W (tungsten) (#229), ordered substitutional alloy with Ti occupying 1/16 of the W sites, uncharged W15Ti ordered cell, symmetry Pm-3m, pulled along [100] under uniaxial stress | r2SCAN meta-GGA | strain energy (at 1% tensile strain) 2.1 meV/atom | strain energy (at 2.5% tensile strain) 12.7 meV/atom | strain energy (at 5% tensile strain) 47.4 meV/atom | strain energy (at 7.5% tensile strain) 98.4 meV/atom | strain energy (at 10% tensile strain) 160.6 meV/atom | strain energy (at 12.5% tensile strain) 230.5 meV/atom
six-coordinate site of α-AlF3(01-12), reaction Al(HCOO)2* + F* → Al vacancy + AlF(HCOO)2(g) at a top Al atom (originally bonded to 6 F), lateral cell area of 1.92 nm² | ωB97M-V//r2SCAN+rVV10 (remark: not checked against measurements; a state may be metastable) | desorption energy of the etch product 6.69 eV
α-cristobalite SiO2(101) with 4.9 single Si-OH groups per nm², reaction O-SiH2(NMe2)* + O3 → O-SiH(NMe2)(OOOH)* (oxidant's insertion; following O-H* + SiH2(NMe2)2 → O-SiH2(NMe2)* + HNMe2; the grafted Si is bonded to one O of the surface), 1.63 nm² slab cell | r2SCAN+rVV10 | length of the new Si-O bond in the product 1.68 Å | length of the new H-O bond in the product 0.98 Å
cubic BN (F-43m) with O on 1.56% of the N sites (1.3×10²¹ cm⁻³), periodic array of neutral dopants, at the undoped r2SCAN lattice, no spin-orbit coupling | TASK on r2SCAN geometries (remark: not checked against measurements) | number of free electrons per dopant 1
RuO(cymene) adsorbed on Ru(10-15) precovered with 8.9 O per nm², 1.69 nm² cell, cymene: p-cymene | rev-vdW-DF2 (remark: this method missed its lab check on clean surfaces; the layer rearranges into a higher form than its reference, and a lower one may exist; a bond is so stretched that an adsorbate may be little more than its pieces; the layer has a lower arrangement that the search missed; the search may have missed a lower arrangement of the layer; it binds differently on the clean surface) | change in adsorption energy from the clean surface (positive if weaker) 1.50 eV
SiH2Cl2* scission to SiHCl2* + H* on Si-terminated PtSi (011) (axis convention b < a < c) precovered by 5.1 F nm⁻², simulation cell of 1.58 nm² in the surface plane | optB88-vdW//rev-vdW-DF2 (remark: the same calculation in rev-vdW-DF2 missed its lab check on clean surfaces' barriers; it binds differently on the clean surface) | energy of the transition state less that on the clean surface, both relative to the gas 0.17 eV
GaN (gallium nitride), Mg–B complex (MgGa–BGa), lowest-energy configuration for each charge state | HSE06 hybrid DFT (remark: not checked against measurements) | lowest principal value of the elastic dipole (positive if it expands the crystal) (charge 0) -10.9 eV | middle principal value of the elastic dipole (positive if it expands the crystal) (charge 0) -5.2 eV | highest principal value of the elastic dipole (positive if it expands the crystal) (charge 0) 2.9 eV
reaction Ir(CH2CHCHCH)(Cp)* → Ir(Cp)* + CH2CHCHCH* on Ir(100) | rev-vdW-DF2 (remark: this method puts whole depositions too far uphill) | reaction energy (each species adsorbed separately) -0.83 eV
amorphous In-Ga oxide (In:Ga = 1:5), H on metal at an O vacancy holding one H (charge -1; with two electrons trapped on metals) | LAK on r2SCAN geometries (remark: such values missed their lab check, which had only other elements; a learned potential made the glass; some sites may ionize in a larger cell; some sites aren't minima in HSE06; some sites include a lasting rearrangement of the glass; most sites are probably less stable than at charge +1) | size of the quadrupole coupling C_Q of ²H (mean over 29 sites) 0.078 MHz | size of the quadrupole coupling C_Q of ²H (lowest of 29 sites) 0.038 MHz | size of the quadrupole coupling C_Q of ²H (highest of 29 sites) 0.116 MHz | scatter (1σ) of the size of the quadrupole coupling C_Q of ²H (over 29 sites) 0.019 MHz | size of the quadrupole coupling C_Q of ²H (mean over the 6 sites where it's bonded to 1 Ga) 0.080 MHz | size of the quadrupole coupling C_Q of ²H (mean over the 13 sites where it's bonded to 2 Ga) 0.085 MHz
bare MgO(100), one impact of a neutral 15 eV Ar atom, incident along the normal, aimed at a point 0.1 Å from the highest atom, which is O, on a line that passes 0.09 Å from O at the top and 0.10 Å from Mg 2.1 Å below the top, slab at 0 K, at the moment of the greatest force on the projectile | r2SCAN meta-GGA (remark: not checked against measurements; one trajectory, not a mean) | potential energy (relative to the slab at rest and the projectile far away) 6.10 eV
bare Si(111), with adatoms and rest atoms (2×2), surface Si atom (bonded to 4 Si, and to Cl of the adsorbate; 0.1 Å above the adsorbate-free surface's top heavy atom) beside intact adsorbed HfCl4, coverage 0.65 per nm² | PBEsol ΔSCF on r2SCAN+rVV10 geometries (remark: its lab check passed, but had no case like this; the real surface's full reconstruction is left out; partly dissociated, with a bond stretched by over 18%; at best metastable, as a reacted form is lower) | core-level Si 2p3/2 binding energy (from the vacuum level of the adsorbate-free surface, calibrated to one measured line) 105.12 eV | core-level Si 2p3/2 binding-energy shift (relative to the substrate's own line) 0.90 eV
gaseous ZrC20H40O5 in the saturated vapor over solid Zr2(thd)2(OiPr)6, molecular crystal (P-1, 1 f.u. per primitive cell), disordered crystal modelled with a single ordered arrangement | r2SCAN-D4//rev-vdW-DF2 (remark: the same calculation in rev-vdW-DF2 missed its lab check on differences between like compounds; melting and decomposition are ignored; this method overstates metal-organics' vapor pressures, on average over tenfold; a very soft mode may overstate the entropy and pressure) | mole fraction (at the temperature where the vapor pressure is 1 Torr) 0.28
Ir(001)/P4mm-PbTiO3(001)/Ir(001) junction in short circuit, 16 cation planes, TiO2/PbO terminated (bottom/top), fcc Ir electrodes strained to the film, abrupt monodomain model, P pointing away from the top interface | PBEsol on r2SCAN+rVV10 geometries (remark: not checked against measurements; carriers spilled into the film in r2SCAN+rVV10, so barriers and fields reflect a pinned band edge, not the interface) | out-of-plane electric field in the film (negative if it opposes the polarization) -3.5 MV/cm
hafnon (hafnium silicate), N–Al complex (NO–AlSi), charge +3, spin 1/2, about C1 symmetry, nucleus: O with 1 Si at 1.63 Å and 2 Hf at 2.11 to 2.33 Å, 2.85 Å from the atom with the most spin | DD-PBE0 on HSE06 geometries | isotropic ¹⁷O hyperfine coupling a -3.84 MHz | axial ¹⁷O hyperfine coupling b (A∥ = a + 2b) -1.83 MHz | quadrupole coupling eQVzz/h of ¹⁷O -3.07 MHz | net spin on the atom (in its Voronoi cell) 0.010 electrons
amorphous oxide of In and Ga in the atomic ratio 3:1, O atom (neighbours Ga at 1.86 Å (which has 5 O), Ga at 1.92 Å (5 O), In at 2.24 Å (5 O)), undefected host, quenched structure no. 6 | r2SCAN meta-GGA (remark: not checked against measurements; a learned potential made the glass) | initial-state O 1s binding-energy shift (relative to its element's mean in the defect-free film) -0.15 eV
β-Si3N4(0001) with 6.0 NH2 and 6.0 NH per nm², band of the Si-N stretch of NH2 bonded to Hf and Si (mixed with the motion of the slab's own bonds; symmetric Si-N stretch of N bonded to Hf and two Si; 5 modes per cell) at the reacting site after the step N-HfCl2(NH2)* + NH3 → N-HfCl(NH2)2* + HCl (earlier: HfCl4 binds at N-H and loses Cl as HCl, then NH3 replaces the grafted group's Cl with NH2, releasing HCl), 1.5 nm² cell | DFT (PBEsol) (remark: not checked against measurements; the product may have lower forms; less sure, as it couples to atoms that were held; rough, from few k-points) | infrared intensity (per cell, summed over both in-plane directions) 1100 km/mol
BeSe (beryllium selenide) (#216), cleavage along the (111) plane, interlayer spacing 2.24 Å at the cut, Be termination on one face and Se on the other | r2SCAN meta-GGA | traction (at a rigid opening of 1.05 Å) 17.0 GPa | traction (at a rigid opening of 1.4 Å) 14.3 GPa | traction (at a rigid opening of 1.9 Å) 10.1 GPa | traction (at a rigid opening of 2.6 Å) 4.20 GPa | traction (at a rigid opening of 3.6 Å) 1.30 GPa
CH3CCCHCCHCH adsorbed on the Co/Si termination of CoSi2(110) | rev-vdW-DF2 | shortest bond from adsorbate C to surface Si 1.87 Å | shortest bond from adsorbate C to surface Co 1.81 Å | longest C-C bond length within the adsorbate 1.47 Å
vapor-phase conversion of HfH(CH3O)3 and AlH3 into HfH2(CH3O)2 and AlH2(CH3O) by exchange of ligands | transition-state theory with Eckart tunneling on PBE0-D3(BJ)//ωB97X-D3(BJ) (remark: not checked against measurements; in ωB97M-V at 300 °C it's limited by the products' separation, so only an upper bound; overstated, as the saddle lies below the reactants; the pair may be trapped as a complex) | log10 of the rate constant in cm³ molecule⁻¹ s⁻¹ (100 °C, high-pressure limit) -14.4 | log10 of the rate constant in cm³ molecule⁻¹ s⁻¹ (200 °C, high-pressure limit) -12.8 | log10 of the rate constant in cm³ molecule⁻¹ s⁻¹ (300 °C, high-pressure limit) -11.7 | log10 of the rate constant in cm³ molecule⁻¹ s⁻¹ (400 °C, high-pressure limit) -11.0
W–O bond-breaking reaction with two HF in aqueous etching of WO3, modeled by the WO2(OH)-OWO2OH cluster, explicit solvation by 3 extra waters, 1 molar etchant in preassociated form, bond from metal to entering group formed first | LC-ωPBE-D3(BJ)/SMD//B3LYP-D4 (remark: this method missed its lab check; the change with temperature is unreliable; the metal has fewer neighbors than in many solids, so may react far more easily than its film; the metal may hold too few waters; ωB97M-V's barriers on metals are below measured ones; forms with a further bridge, which can be much lower, were left out) | log10 of the Eyring rate per bond in s⁻¹ (80 °C, 1 mol/L of preassociated etchant) 5.0
amorphous In-Ga-Zn oxide (In:Ga:Zn = 1:4:1), O atom (bonded to 1 In and 3 Ga; 3.50 Å from the defect) at interstitial H (charge -1; as a hydroxyl; nearest metals Ga at 2.5 Å, Ga at 2.5 Å, Ga at 2.7 Å, Ga at 2.9 Å and Zn at 2.9 Å) | HSE06 on r2SCAN geometries (remark: such values missed their lab check; a learned potential made the glass; metals trap two of the electrons, and in HSE06 such forms are almost never as stable as charge +1; includes a lasting rearrangement of the glass) | quadrupole coupling C_Q of ¹⁷O 3.55 MHz
cubic diamond (carbon), Be at a substitutional site (BeC), charge +1, spin 3/2, about Td symmetry, nucleus: C with 4 C at 1.53 to 1.55 Å, 3.9 Å from the atom with the most spin, mean of 12 alike | HSE06 hybrid DFT | principal ¹³C hyperfine value (smallest in size) 2.55 MHz | principal ¹³C hyperfine value (middle in size) 2.73 MHz | principal ¹³C hyperfine value (largest in size) 8.12 MHz | core-polarization part of the isotropic ¹³C hyperfine coupling -1.98 MHz
splitting of the silicon–chlorine bond of Si(SiH3)3–Cl (a cluster mimicking silicon etched with a halogen) by OH⁻ in water, 6 additional explicit water molecules, 1 M etchant, direct pathway without adduct formation | r2SCAN-D4/SMD//B3LYP-D4 (remark: this method missed its lab check; rough, as its top isn't a saddle) | Gibbs energy barrier at 25 °C (largest rise from the reactants or any minimum reached first) 30.6 kJ/mol | log10 of the Eyring rate per bond in s⁻¹ (25 °C, 1 mol/L of etchant) 7.4
Al(C2H5)3I* dissociating to Al(C2H5)3* + I* on Al/Cu-terminated η2-CuAl(001) (b < c < a) | harmonic transition-state theory on optB88-vdW//rev-vdW-DF2 (remark: the same calculation in rev-vdW-DF2 missed its lab check on barriers; only an estimate, as no saddle converged) | log10 of the forward rate constant in s⁻¹ (200 °C) 8.1 | log10 of the forward rate constant in s⁻¹ (300 °C) 9.0 | log10 of the forward rate constant in s⁻¹ (400 °C) 9.6 | log10 of the backward rate constant in s⁻¹ (300 °C, per site at unit coverages) 6.4
near-interface H interstitial in Si3N4/Si(111), distance to interface 2 = 0.1 Å, in a-Si3N4, CN(N) = 1 at q = +1, CN(Si) = 1 at q = -1 | TASK (remark: one site in one model; the same calculation in HSE06 missed its lab check) | effective correlation energy U (charge 0) 0.12 eV
amorphous In-Ga-Zn oxide (In:Ga:Zn = 10:1:1), In atom (bonded to 6 O; 3.32 Å from the defect) at interstitial H (charge +1; as a hydroxyl; nearest metals In at 2.6 Å, Ga at 2.7 Å, In at 2.7 Å, In at 3.3 Å and In at 3.4 Å) | LAK on r2SCAN geometries (remark: such values missed their lab check, which had only other elements; a learned potential made the glass; includes a lasting rearrangement of the glass; the sign means little, as η is near 1) | quadrupole coupling C_Q of ¹¹⁵In -203 MHz
Ge (germanium), F–Al complex (F_i–Al_Ge), lowest-energy configuration for each charge state | DD-r2SCAN | relaxation volume (charge 0) 18.0 Å³ | slope of the formation energy with tensile biaxial strain in the (001) plane (charge 0) -108 meV/% | slope of the formation energy with tensile strain under uniaxial stress along [110] (charge 0, minimum over orientations) -82 meV/% | slope of the formation energy with tensile strain under uniaxial stress along [110] (charge 0, maximum over orientations) -24 meV/%
InP (indium phosphide), S–P complex (SP–PIn), charge +1, C3v symmetry, local vibrational mode: the 3rd highest of 6 found about its light atoms, 2-fold degenerate, in a phonon gap | PBEsol at r2SCAN's lattice (remark: its lab check passed, but had no case like this; further local modes may be missing) | harmonic wavenumber (64-site cell, one k-point) 273 cm-1
amorphous oxide with a metal composition of In:Ga:Zn = 1:1:2, O atom (bonded to 1 In and 2 Ga; 2.93 Å from the defect) at an O vacancy (charge +2; the missing O was bonded to 1 Ga and 3 Zn; nearest metals Zn at 2.2 Å, Zn at 2.3 Å, Zn at 2.3 Å, Ga at 2.7 Å and Zn at 3.2 Å) | r2SCAN meta-GGA (remark: such values missed their lab check; a learned potential made the glass) | quadrupole coupling C_Q of ¹⁷O 5.16 MHz | field-gradient asymmetry η 0.44
HfSi2 (hafnium disilicide) (#63), vacancy–O complex (V_Si–O_i), V_Si on 4c, nearest neighbor of the site Si at 2.58 Å | RPBE (remark: not checked against measurements) | formation energy relative to that of O's most stable site (extreme Hf-rich limit, where a native defect costs no energy) 0.78 eV | formation energy relative to that of O's most stable site (extreme Si-rich limit, where a native defect costs no energy) 1.27 eV | formation energy relative to that of O's most stable site (chemical potentials midway between their two extremes) 0.78 eV
tetragonal strontium titanate (#140), Ti vacancy (VTi), total magnetic moment 1 μB for q = -1 and 0 μB for q = -2, metastable configuration at q = -1 | HISS (remark: one charge is never the lowest (negative U); depends on the cell's size; may include a distortion of the host itself; from an extrapolated curve; such values missed their lab check) | relaxation energy (charge -1, from the geometry of charge -2) 1.61 eV | Huang Rhys factor (charge -1, from the geometry of charge -2) 43
(100)-oriented Si0.5Ge0.5 with a 2×1 surface whose dimer atoms each carry one H, etch step H(g) → H (on the site's neighbour Si), with none of the surface's bonds parted (the first reaction of H• near the Ge-Si back bond of (*Ge)(*Si)GeH2; once the site has reacted with 1 H2), near the site: one Si that starts bonded to Si at 2.35, Si at 2.37, Si at 2.38 and Ge at 2.39 Å, 1.22 nm² cell | rev-vdW-DF2//r2SCAN+rVV10 (remark: not checked against measurements; one random arrangement of the alloy) | reaction energy (from the separated reactants to the product) -0.89 eV